First-principles data

amorphous InGaZnO_x (In/Ga/Zn molar ratio 3/1/1), O atom (bonded to 3 In and 1 Ga; 3.95 Å from the defect) at interstitial H (charge -1; as a hydroxyl; nearest metals In at 2.7 Å, In at 2.7 Å, In at 2.7 Å, In at 2.8 Å and Ga at 3.1 Å) / HSE06 on r2SCAN geometries (remark: such values missed their lab check; a learned potential made the glass; metals trap two of the electrons, and in HSE06 such forms are almost never as stable as charge +1; includes a lasting rearrangement of the glass) / ¹⁷O QCC (C_Q) 3.08 MHz